DFT results

Compound, Case, Theory, Remark, Ferroelectric switching barrier [meV per formula unit]
polar orthorhombic (Pca21) HfO2 with Ba on 3.12% of the cation sites and compensating vacancies on 1.56% of the O sites, "(001) film at -3% biaxial strain, one quasi-random Hf31BaO63 cell, uniform polarization reversal with oxygen crossing the cation planes, through Pbcm", HSE06 on r²SCAN+rVV10 geometries, not checked against measurements, 131.2